DFT results

| formula | space group | system | theory | remark | core-level Al 2p binding-energy shift (relative to the perfect crystal) [eV] | initial-state part of the Al 2p shift (relative to the perfect crystal) [eV] | final-state (screening) part of the Al 2p shift (relative to the perfect crystal) [eV] |
|---|---|---|---|---|---|---|---|
| alpha-Al2O3 | R-3c | interstitial O, charge 0, atom: Al with 7 O at 1.85 to 2.26 Å, 2.3 Å from the defect | r2SCAN ΔSCF | such values missed their lab check, which had only other elements | 0.19 | 0.21 | -0.02 |